First-principles data

Q: What does r2SCAN shifted to the HSE06 gap give for RbK2GdF6 (rubidium potassium gadolinium fluoride) in No. 12?
A: The onset of direct absorption at 1 per μm is 8.17 eV, the calculated onset above band gap is 0.32 eV, the onset of direct absorption at 10 per μm is 9.14 eV, the direct absorption at 589 nm is 0.00 per μm and the efficiency of an ideal solar cell 0.5 μm thick by direct absorption is 0.0 %.

Task: estimate the r2SCAN meta-GGA result for CoPtCu in P4/nmm.
Answer: formation energy -0.1 eV/atom

Task: estimate the r2SCAN meta-GGA result for CaIrF5 (calcium iridium fluoride) in No. 15.
Answer: energy above hull 57 meV/atom, cohesive energy 4.61 eV/atom, density 5.15 g/cm³ and formation energy with spin-orbit coupling -2.681 eV/atom

Q: What does r2SCAN+U give for CsUPuO6 (cesium uranium plutonium oxide) in No. 74?
A: The site moments (Pu) is 2.76 μB.

Task: estimate the r2SCAN meta-GGA result for V3Fe3C (vanadium iron carbide) in No. 227.
Answer: electrons per atom (filled shells, V 3d) 3.9, band centre from the Fermi level (filled shells, V 3d) -2.35 eV, electrons per atom (filled shells, Fe 3d) 6.8, band centre from the Fermi level (filled shells, Fe 3d) -2.83 eV, electrons per atom (filled shells, C 2p) 3.4 and band centre from the Fermi level (filled shells, C 2p) -4.46 eV

Q: What does r2SCAN meta-GGA give for low-temperature argyrodite Li6AsS5I?
A: The elastic constant (C46) is -1.0 GPa.

Q: What does r2SCAN+U give for Zn2CoTa2O8 (zinc cobalt tantalum oxide) in No. 15?
A: The bulk over shear modulus is 2.79, the longitudinal sound speed is 5.41 km/s, the transverse sound speed is 2.67 km/s, the mean sound speed is 2.99 km/s, the Debye temperature is 398 K and the minimum lattice thermal conductivity is 1.2 W/(m K).

Task: estimate the r2SCAN meta-GGA result for the Rh-Ag-Ga compound RhAg2Ga8 in No. 12.
Answer: electrons per atom (filled shells, Rh 4d) 8.4, band centre from the Fermi level (filled shells, Rh 4d) -3.27 eV, electrons per atom (filled shells, Ag 4d) 9.7, band centre from the Fermi level (filled shells, Ag 4d) -5.55 eV, electrons per atom (filled shells, Ga 4s) 1.1 and band centre from the Fermi level (filled shells, Ga 4s) -6.40 eV